Task: estimate the r2SCAN meta-GGA result for a Zn atom (bonded to 4 O at 1.90 to 2.14 Å) in amorphous InGaZnO4 (defect-free, quenched sample 2) (remark: such values missed their lab check; a learned potential made the glass).
Answer: quadrupole coupling C_Q of ⁶⁷Zn -24.3 MHz and field-gradient asymmetry η 0.53

Task: estimate the a collision-limit estimate on PBE0-D3(BJ) result for the gas-phase reaction SnCl3(acac) → SnCl2(acac) + Cl (acac: acetylacetonato) (remark: not checked against measurements).
Answer: log10 of an upper bound on the high-pressure rate constant in s⁻¹ (200 °C) -19.8, log10 of an upper bound on the high-pressure rate constant in s⁻¹ (300 °C) -13.4 and log10 of an upper bound on the high-pressure rate constant in s⁻¹ (400 °C) -8.9

Q: What does optB88-vdW//rev-vdW-DF2 give for the elementary step CH3CHCH* + * → CH3CCH* + H* on Mo(321) (remark: not checked against measurements)?
A: The reaction energy (each species adsorbed separately) is -1.09 eV.

Q: What does HSE06 ΔSCF give for an O atom (bonded to 2 Si at 1.63 to 1.64 Å with an angle of 132°; 6.9 Å from the defect's centre; 6.0 Å into the amorphous SiO2 from the interface) at interstitial H (charge -1; 3.0 Å into the amorphous SiO2 from the interface) in a stack of non-crystalline HfO2 layer over a non-crystalline SiO2 underlayer (remark: atoms' shifts narrowly missed their lab check; one small model of the interface; includes a wider rearrangement of the stack; includes this model's interface dipole)?
A: The core-level O 1s binding-energy shift (relative to the mean line inside the amorphous HfO2 without the defect) is 1.62 eV.

Task: estimate the DFT-LDA result for WSe2 (3 ML, layer sequence AbA BcB AbA) (notation starts at the bottom, capitals mark anions, charge added by symmetric dual gating, carriers thermalized at 300 K, structure kept fixed) (remark: not checked against measurements; rough if the carriers fill a light pocket).
Answer: Fermi level minus the valence band maximum with 3×10¹³ holes per cm² -73 meV, Fermi level minus the valence band maximum with 1×10¹³ holes per cm² -12 meV, Fermi level minus the valence band maximum with 0.3×10¹³ holes per cm² 29 meV, Fermi level minus the conduction band minimum with 0.3×10¹³ electrons per cm² -64 meV, Fermi level minus the conduction band minimum with 1×10¹³ electrons per cm² -30 meV and Fermi level minus the conduction band minimum with 3×10¹³ electrons per cm² 6 meV

Task: estimate the HSE06 on r2SCAN+rVV10 geometries result for cation-codoped polar orthorhombic HfO2 containing La (12.5% of cation sites) and Nb (12.5% of cation sites) (zero stress, single Hf24La4Nb4O64 SQS, homogeneous polarization switching via Pbcm, O ions crossing the cation planes) (remark: not checked against measurements).
Answer: switching barrier 142.6 meV per formula unit

Q: What does B2GP-PLYP-D3(BJ)//ωB97X-D3(BJ) give for dissociative ionization of gaseous Se(SH)2 to Se(SH)⁺ + SH + 2e⁻ by electron impact (remark: not checked against measurements; a ground state's spin is unsure)?
A: The thermochemical threshold energy at 0 K is 11.13 eV.

Q: What does optB88-vdW//rev-vdW-DF2 give for CH3NC(CH2)NCH3* -> CH3NC(CH2)NCH2* + H* on RhSi(011) with the MnP structure, Si-terminated, in the b < a < c setting (remark: not checked against measurements)?
A: The reaction energy (each species adsorbed separately) is 0.52 eV.

Task: estimate the HSE06 ΔSCF on r2SCAN geometries result for Rh on Si's site in diamond cubic Si (space group Fd-3m) (charge +1, atom: Si with 1 Rh at 2.33 Å and 3 Si at 2.37 Å, 2.3 Å from the defect) (remark: such values missed their lab check; one k-point can split like atoms by about 0.3 eV; the frozen core may make Si's shifts 10 to 20% too large).
Answer: core-level Si 2p binding-energy shift (relative to the perfect crystal) 0.44 eV

Q: What does HSE06 hybrid DFT give for an O vacancy (charge +1; the missing O was bonded to 2 In and 2 Zn; nearest metals In at 1.8 Å, Zn at 2.0 Å, In at 2.6 Å, Zn at 3.0 Å and Zn at 3.0 Å) in amorphous In-Zn oxide (In:Zn = 1:2) (remark: not checked against measurements; a learned potential made the glass)?
A: The energy relative to the mean of the two neighbouring charge states (positive if this form is never stable) is 1.11 eV.

Task: estimate the PBE0-D3(BJ)//ωB97X-D3(BJ) result for gaseous Ir(OMe) (name: methoxoiridium) (remark: the singlet is spin-contaminated, so the true gap is probably about twice this).
Answer: electronic energy of the singlet relative to the triplet 0.24 eV

Task: estimate the r2SCAN+rVV10 on rescaled rev-vdW-DF2 geometries result for Si-terminated C49-TiSi2(021) with one Ti atom 1.0 Å below the surface replaced by Al (axes a < c < b, Al relaxes off the site) (remark: the same calculation in rev-vdW-DF2 missed its lab check on pure metals; the real surface would probably be partly covered by its own adatoms).
Answer: substitution energy (Al taken from solid Al, Ti returned to solid Ti) 2.36 eV

Task: estimate the HSE06 hybrid DFT result for polar Pca2₁ Hf0.5Zr0.5O2 containing Pb on 3.12% of cation sites together with compensating O-site vacancies on 1.56% of O sites (zero external stress, random alloy modelled by one Zr16Hf15PbO63 SQS).
Answer: mean static permittivity (at fixed strain) 23.3, static permittivity along the long axis a (at fixed strain) 20.5, static permittivity along b (at fixed strain) 24.5 and static permittivity along the polar axis c (at fixed strain) 25.0

Task: estimate the ωB97M-V/SMD//B3LYP-D4 with 12 explicit outer waters result for the monoanion [Ni(C6H4O2)(OH)(H2O)3]⁻ in water solution (octahedral, triplet, ligand bound by 2 phenolic O; ligand, in any protonation state: catecholate).
Answer: total intrinsic atomic orbital charge on the outer waters -0.40 e

Task: estimate the transition-state theory on HSE06-D3(BJ)//r2SCAN+rVV10 result for the etch step (*O)3SiF + SF4(g) → (*O)2SiF2 + *OSF3 (SF4 breaking the Si-O back bond) on amorphous SiO2 with a surface OH concentration of 4.1 × 10¹⁴ cm⁻² (Si center, neighbors before reaction F (1.58 Å), O (1.60 Å), O (1.61 Å) and O (1.63 Å), scission of the 1.60 Å bond, 1.45 nm² cell) (remark: r2SCAN+rVV10 missed its lab check on barriers; one patch of a glass that a learned potential made; one site of one small amorphous model; the reference surface relaxed to a lower form; the surface is metastable, as it has a lower form).
Answer: log10 of the rate of crossing the barrier in s⁻¹ (from the gas at 1 Torr, per free site, 25 °C) -9.8, log10 of the rate of crossing the barrier in s⁻¹ (from the gas at 1 Torr, per free site, 250 °C) -5.3, log10 of the rate of crossing the barrier in s⁻¹ (from the gas at 1 Torr, per free site, 600 °C) -2.8, log10 of the rate constant of crossing the barrier in s⁻¹ (from the adsorbed state, 25 °C) -6.5, log10 of the rate constant of crossing the barrier in s⁻¹ (from the adsorbed state, 250 °C) 1.3 and log10 of the rate constant of crossing the barrier in s⁻¹ (from the adsorbed state, 600 °C) 5.4

Task: estimate the HSE06 on r2SCAN geometries result for an O atom (bonded to 4 In at 2.12 to 2.27 Å) in amorphous indium-zinc oxide (2:1 In:Zn) (undefected host, quenched structure no. 1) (remark: such values missed their lab check; a learned potential made the glass).
Answer: quadrupole coupling C_Q of ¹⁷O 1.99 MHz

Task: estimate the HSE06 ΔSCF result for an added O atom (bonded to 1 H at 0.97 Å and 1 Si at 1.63 Å with an angle of 120°; 0.3 Å into the amorphous Si4O5N2 from the interface) at a Si dangling bond (backed by three Si, a model of the Pb1 centre) with added OH (charge 0; 0.1 Å into the amorphous Si4O5N2 from the interface) in a stack of Si4O5N2 on Si(001) (remark: atoms' shifts narrowly missed their lab check; one small model of the interface).
Answer: core-level O 1s binding-energy shift (relative to the mean line inside the amorphous Si4O5N2 without the defect) -1.36 eV

Q: What does transition-state theory on ωB97M(2)//PBE0-D3(BJ) give for the gas-phase reaction Zn(NEt2)2 → ZnH(NEt2) + EtN=CHMe (remark: not checked against measurements)?
A: The log10 of the high-pressure rate constant in s⁻¹ (200 °C) is -6.7, the log10 of the high-pressure rate constant in s⁻¹ (300 °C) is -3.1 and the log10 of the high-pressure rate constant in s⁻¹ (400 °C) is -0.5.

Task: estimate the r2SCAN+rVV10 result for the reaction 1/2 Br2(g) → Br(surface) on initially bare Pt(111), after adsorbing 15.0 Br per nm² (0.80 nm² cell) (remark: this method missed its lab check; a rebuilt layer, which a real surface needn't reach; r2SCAN+rVV10's magnetism here may be an artefact).
Answer: mean reaction energy (from zero up to this coverage) -1.07 eV and mean reaction energy (from 11.2 per nm² up to this coverage) -0.67 eV

Q: What does ωB97X-D3(BJ) give for gaseous NbI3⁺ (doublet, cation of: niobium triiodide)?
A: The Nb-I distance (center to ligand) is 2.514 Å and the I-Nb-I angle is 120 degrees.

Q: What does r2SCAN+rVV10 in VASP give for trimethylaluminum (TMA) adsorbed on clean Ta(110) (molecular adsorption, coverage 0.81 nm⁻²) (remark: this method missed its lab check; counts from the monomer, though the vapour can be largely dimers; at best metastable, as a reacted form is lower in r2SCAN+rVV10)?
A: The adsorption energy (negative if bound) is -2.16 eV.

Task: estimate the one-shot HSE06 on r2SCAN+rVV10 orbitals and geometries result for a free-standing (110) film of 8 cation layers cut from polar orthorhombic (Pca21) ZrO2 (polar axis c, 2×1 cell, bare) (remark: not checked against measurements).
Answer: surface energy (mean of both faces) 1.5 J/m2, energy relative to the bulk monoclinic (P21/c) phase 506.4 meV per cation and energy of the crystal that it was cut from relative to the bulk monoclinic (P21/c) phase 62.4 meV per cation

Task: estimate the ωB97M-V//ωB97X-D3(BJ) result for gaseous IrBr4⁺ (singlet, cation of: iridium tetrabromide).
Answer: electronic energy of the triplet relative to the singlet 0.48 eV

Q: What does transition-state theory on HSE06//r2SCAN+rVV10 with r2SCAN+rVV10's prefactor give for a single Ru adatom on bare GaN(10-10) (remark: the same calculation in r2SCAN+rVV10 missed its lab check on barriers)?
A: The rate per path of hopping in the easiest direction (25 °C) is 5.5e+10 s⁻¹.

Q: What does r2SCAN+rVV10 give for wurtzite-structure GaN with 33.3% of its cation sites occupied by Y ((0001)-oriented film at +1% biaxial strain, single Ga32Y16N48 special quasirandom structure, monodomain) (remark: not checked against measurements)?
A: The piezoelectric constant e33 is 2.04 C/m², the piezoelectric constant e31 is -0.64 C/m², the piezoelectric constant e15 is -0.31 C/m² and the piezoelectric constant e31,f of a clamped film is -1.75 C/m².

Task: estimate the r2SCAN-D4//ωB97X-D3(BJ) result for the Ti(OH)⁺ + Cl + 2e⁻ channel in electron ionization of gaseous TiCl(OH) (remark: not checked against measurements; an electronic state is unsure).
Answer: thermochemical threshold energy at 0 K 11.62 eV

Q: What does r2SCAN+rVV10 give for 4H hexagonal LaYbO3 (stress-free, space group P31c) (remark: not checked against measurements; the 4H hexagonal cell is probably only metastable; the 4H hexagonal cell's phonons weren't tested)?
A: The shortest lattice constant is 5.890 Å, the middle lattice constant is 5.890 Å, the longest lattice constant is 10.421 Å, the volume per formula unit is 78.26 Å³ and the largest displacement from an ideal site is 1.10 Å.

Task: estimate the HSE06 hybrid DFT result for near-interface O vacancy in HfO2/Si(001) (1.0 Å into the amorphous HfO2 from interface 2, the lower (001) face of Si against HfO2, at a site bonded to 1 Hf + 1 Si) (remark: one site in one model).
Answer: net spin moment (charge state +1) 1 μB, shortest distance across the vacancy, Si-Hf (charge state +1) 3.45 Å and largest Hirshfeld spin of one atom, on Si (charge state +1) 0.46 μB

Task: estimate the scalar-relativistic CCSD(T) result for the isolated neutral Fe–Bi diatomic system (ΔE = E_pair − ΣE_atom, lowest electronic state identified) (remark: not checked against measurements; lacks spin-orbit coupling, which matters here).
Answer: interaction energy (1 Å apart) 198.5 eV, interaction energy (1.1 Å apart) 129.6 eV, interaction energy (1.2 Å apart) 84.45 eV, interaction energy (1.3 Å apart) 55.34 eV, interaction energy (1.4 Å apart) 36.47 eV and interaction energy (1.6 Å apart) 15.16 eV

Task: estimate the HSE06 on r2SCAN geometries result for an O atom (bonded to 2 Ga and 1 Zn; 3.00 Å from the defect) at an O vacancy holding one H (charge +1; as H on metal; the missing O was bonded to 2 Ga and 2 Zn; nearest metals Zn at 1.8 Å, Zn at 2.0 Å, Ga at 2.5 Å, Zn at 3.0 Å and Ga at 3.0 Å) in amorphous Ga-Zn oxide (Ga:Zn = 1:1) (remark: such values missed their lab check; a learned potential made the glass).
Answer: quadrupole coupling C_Q of ¹⁷O 4.71 MHz

Q: What does r2SCAN meta-GGA give for a Zn atom (bonded to 4 O; 2.39 Å from the defect) at interstitial H (charge -1; as a hydroxyl; nearest metals Ga at 2.3 Å, Zn at 2.4 Å, Ga at 2.5 Å, Ga at 2.6 Å and Ga at 2.7 Å) in amorphous gallium-zinc oxide (5:1 Ga:Zn) (remark: not checked against measurements; a learned potential made the glass; metals trap two of the electrons, and in HSE06 such forms are almost never as stable as charge +1; includes a lasting rearrangement of the glass; without the cell's charged background, about 0.2 eV higher per unit of positive charge; with the core hole its sign may differ)?
A: The initial-state Zn 1s binding-energy shift (relative to its element's mean in the defect-free film) is -0.18 eV and the initial-state Zn 1s binding-energy shift (relative to the same atom without the defect) is 0.14 eV.

Task: estimate the r2SCAN (VASP) result for Nb on Ru's site at the intrinsic stacking fault on (111) in Ru (space group Fm-3m) (relative to its site in the bulk) (remark: not checked against measurements).
Answer: site energy (1.1 Å from the fault's middle, in hexagonal stacking) 0.180 eV, site energy (3.2 Å from the fault's middle, in cubic stacking) 0.040 eV, site energy (5.4 Å from the fault's middle, in cubic stacking) -0.046 eV and site energy (9.8 Å from the fault's middle, in cubic stacking) 0.005 eV